Simulation summary

hexagonal In2PdNi3 in P-6m2 by r2SCAN -> mean atomic volume 16.1 Å³ per atom